Al1 In1 Ni2 O5 (space group Cmcm, no. 63) | r²SCAN+U | largest atomic moment: 1.67 μB | magnetisation: 0.00 T | lead of parallel spins over the best other order: -8 meV per magnetic atom
Co4 Ge1 Si1 (space group Pna2$_{1}$, no. 33) | DFT-PBEsol | shear modulus: 89 GPa | Young's modulus: 236 GPa
Co2 Ta1 Zr1 (space group Pmmn, no. 59) | DFT-PBEsol | density: 10.99 g/cm³ | energy above competing phases: 28 meV/atom | states at Fermi level: 0.88 per eV per atom
Fe1 O1 (space group P2$_{1}$/c, no. 14) | r²SCAN+U | density: 4.73 g/cm³; vs observed: Fe1 O1 (wuestite, Fm-3m): density = 6 g/cm³
Cu4 V3 (space group I4/mmm, no. 139) | DFT-r2SCAN | calculated band gap: 0.00 eV
Fe1 N6 P3 (space group Fdd2, no. 43) | r²SCAN+rVV10 | formation energy: -0.44 eV per atom
Mg3ScAlN4 (space group P63mc) | DFT-r2SCAN | magnetic moment: 0.00 μB per atom
In2 S5 Si1 (space group P6$_{3}$/mmc, no. 194) | r²SCAN+rVV10 | formation energy: -0.51 eV per atom
Co3 Rh5 (space group P6$_{3}$/mmc, no. 194), double counting: fixed, bands: r2scan, kelvin: 600 | r²SCAN+DMFT at 600 K with a fixed double counting, paramagnetic | paramagnet's gap by DMFT: 0.0 eV | paramagnet's largest lasting local moment along one axis by DMFT: 0.84 μB | largest instantaneous local moment along one axis by DMFT: 1.67 μB
NaCaCoF6 (space group P321) | r²SCAN+U | formation energy: -3.06 eV per atom
Ag2 Hf1 Ir1 O5 (space group Cmc2$_{1}$, no. 36) | DFT-r2SCAN (remark: the magnetic order is undecided) | largest atomic moment: 0.66 μB | magnetisation: 0.00 T | size of the spin polarisation at Fermi level: 0.00 % | lead of parallel spins over the best other order: -3 meV per magnetic atom
O4 Pb2 Ti1 (space group P4$_{2}$/mbc, no. 135), (221) facet | r²SCAN+rVV10 (remark: perhaps lowered by a distortion) | surface energy: 0.68 J/m²
Bi1 Rh2 Si3 (space group P2$_{1}$/m, no. 11) | DFT-r2SCAN | formation energy: -0.47 eV per atom
O3 Pb1 Rh1 (space group Cmcm, no. 63) | DFT-r2SCAN | volume: 12.3 Å³ per atom
Al1 N1 Ti3 (space group Cmcm, no. 63) | the RPA on formation and cohesion (on r²SCAN's orbitals) (remark: from hcp Ti) | formation energy by the RPA: -0.99 eV per atom
IrWO6 (space group R-3) | DFT-r2SCAN | density: 7.48 g/cm³ | cohesive energy: 5.42 eV/atom | states at Fermi level: 0.133 per eV per atom